{"compound": "Mg3PdCu", "space_group": "P2_13, No. 198", "method": "r2SCAN+rVV10", "formation energy [eV/atom]": -0.26}
{"compound": "Zr2TaGe2", "space_group": "P4/mbm", "system": "(221) surface", "method": "r2SCAN+rVV10", "surface energy [J/m2]": 2.29}
{"compound": "Gd2O2Te (001)", "space_group": "I4/mmm, No. 139", "method": "r²SCAN", "remark": "may be polar", "surface energy [J/m2]": 1.61}
{"compound": "Ba3Al2P4", "space_group": "Pnma, No. 62", "method": "the study of doping limits (r2SCAN+rVV10, against HSE06's band edges)", "n-type doping limit below the conduction-band bottom [eV]": 0.00, "p-type doping limit above the valence-band top [eV]": 0.12}
{"compound": "MgCd3S4", "space_group": "P-43m, No. 215", "method": "HSE06+D3", "volume [Å³/atom]": 23.8}
{"compound": "triclinic La2W2O9", "method": "r²SCAN", "net magnetic moment [μB/atom]": 0.00}
{"compound": "ScTi2Co3", "space_group": "P4/mmm", "method": "r²SCAN", "shear modulus [GPa]": 86, "Young's modulus [GPa]": 214}
{"compound": "211 MAX phase Nb2AlC (0001)", "system": "slab: large", "method": "RPBE", "adsorption energy of H by RPBE [eV]": -1.061}
{"compound": "ZnCo3Fe8O16 (010)", "space_group": "Cm, No. 8", "system": "on: cation", "method": "r2SCAN+U", "remark": "with the H2O split", "adsorption energy of H2O on a metal or metalloid ion [eV]": -2.12, "adsorption energy of H2O on a metal or metalloid ion less that of NH3 [eV]": -0.42}
{"compound": "Ni4Ga3Si", "space_group": "R3", "method": "r²SCAN", "bulk modulus [GPa]": 174}
{"compound": "Sr2SiS4", "space_group": "P21/m", "method": "r²SCAN", "density [g/cm³]": 3.19, "cohesive energy [eV/atom]": 4.69, "experiment": "density 3.18 g/cm³ (monoclinic, direct density measurement)"}
{"compound": "Nd2Co13Ru4 (10-11)", "space_group": "R3m, No. 160", "method": "r²SCAN", "surface energy [J/m2]": 1.85}